Crystal  Space group  System  Functional  Remark  Result
SrMgO2  Pnma  (001) surface, 10.8 Å film  PBE+D3(BJ)  doubtful: it includes the strain energy of another functional's geometry  surface energy γ 1.45 J/m²
Al2Ga2NAsP2  No. 6  -  PET-MAD-S 1.6 (machine-learned potential)  -  enthalpy of mixing ΔH_mix from the Pm end members Ga2Al2NP3 and Ga2Al2NAs3 11.42 meV per atom